Computed values

## layered α-lithium aluminate, neutral vacancy on the Al sublattice, under aluminum-rich conditions
r2SCAN results
energy of formation: 12.6 eV

## CsScTe2 (I4/mcm), neutral Sc vacancy, Sc-rich
r2SCAN results
energy of formation: 5.0 eV